Computed values

Si(100)-(2×1) slab with one NH₂ at the same end of every dimer in a row and one H at the opposite end, F atom (bonded to Si; 0.1 Å above the adsorbate-free surface's top heavy atom; one of 3 alike) of intact adsorbed SiF4, coverage 0.85 per nm² by r2SCAN ΔSCF on r2SCAN+rVV10 geometries (remark: its lab check passed, but had no case like this) -> F 1s core-level binding energy (CLBE, from the surface's pre-adsorption vacuum level, aligned to one measured peak) 690.74 eV
F-terminated m-HfO₂(1̄11) (18.3 F nm⁻²), surface F atom (bonded to 2 Hf, and to Zr of the adsorbate; 0.4 Å below the adsorbate-free surface's top heavy atom; F-Hf 2.13 to 2.18 Å, F-adsorbate Zr 2.26 Å) beside intact adsorbed Zr(NMe2)4, coverage 0.76 per nm² by HSE06 ΔSCF on r2SCAN+rVV10 geometries (remark: its lab check passed, but had no case like this; the surface is metastable, as it has a lower form; a bond of the surface opens) -> F 1s core-level binding energy (CLBE, from the surface's pre-adsorption vacuum level, aligned to one measured peak) 693.41 eV